Simulation summary

1. Ta2AlB6 in R-3m, no. 166: GGA-PBE (remark: doubtful: the cell and its end members may not have kept one structure) excess enthalpy over a mechanical mixture of P6/mmm AlB2 and P6/mmm TaB2 -3.650 meV/atom